First-principles data

Formula	Space group	Case	Functional	Result
MnAl$_{5}$	P$\bar{6}$2m, No. 189	(0001)-plane biaxial strain: +0.5%	PET-OMat-S (machine-learned potential)	strain-induced change in total energy 0.424 meV atom⁻¹; average of the two in-plane principal stresses (tension taken as positive) 0.877 GPa
Cu$_{4}$Zn$_{2}$Si$_{2}$Se$_{5}$S$_{3}$	P1, No. 1	sheared by +2.25% between the [001] and [100] axes	SG4	strain-induced change in total energy 0.799 meV atom⁻¹; shearing stress 0.586 GPa